Simulation summary

| Formula | Space group | System | Method | Remark | Result |
|---|---|---|---|---|---|
| Ge2SSe3 | C2 | - | revPBE | doubtful | hole effective mass mh* harmonically averaged over directions 1.421 mₑ |
| cubic KNaSbNbO₆ | F4̄3m | +1.5% biaxial strain in the (110) plane | PBEsol | doubtful | hole effective mass mh* harmonically averaged over directions 1.456 mₑ |
| monoclinic SnSi₅N₈ | Pm | - | GFN1-xTB (tight binding) | - | hole effective mass mh* harmonically averaged over directions 2.170 mₑ; isotropic shear modulus μ (Hill approximation) 73.44 GPa; E_VRH 188.9 GPa; isotropic Poisson ratio (VRH) 0.286; empirical Vickers hardness estimate 11.09 GPa |
| YLuSe2F2 | R-3m | - | r²SCAN+D3(BJ) | - | hole effective mass mh* harmonically averaged over directions 0.433 mₑ |
| monoclinic Ga₄Al₂P₅Sb | Cm | +0.8% biaxial strain in the (010) plane | vdW-DF-C09 | - | hole effective mass mh* harmonically averaged over directions 0.197 mₑ |
| rhombohedral LaAlO₃ | R3̄c | +2% biaxial strain in the (0001) plane | LDA | - | hole effective mass mh* harmonically averaged over directions 1.038 mₑ; strain-induced change in total energy 11.14 meV/atom; mean biaxial stress (tension positive) 8.563 GPa |
| CaMg2Sb2 | P-3m1 | on the lattice of CaMg2Bi2 | PBEsol | - | hole effective mass mh* harmonically averaged over directions 0.198 mₑ; isotropic shear modulus μ (Hill approximation) 24.28 GPa; E_VRH 58.72 GPa; C11 69.91 GPa; C12 21.39 GPa |
| Sc2BiAlO6 | P-6m2 | - | mBJ | - | hole effective mass mh* harmonically averaged over directions 0.867 mₑ |